Calculated properties

amorphous HfO₂ surface with OH at an areal density of 6.7 nm⁻², surface Hf atom (bonded to 7 O, and to F of the adsorbate; 3.7 Å below the adsorbate-free surface's top heavy atom) beside intact adsorbed ClF3, surface coverage 0.84 nm⁻² | HSE06 ΔSCF on r2SCAN+rVV10 geometries (remark: its lab check passed, but had no case like this; one small patch, and a learned potential made the glass; its calibration, in a metal, may not carry over; at best metastable, as a reacted form is lower; less sure for a transition metal in a compound) | Hf 4f7/2 XPS binding energy referred to the vacuum level of the surface before adsorption and calibrated to a single measured peak: 21.10 eV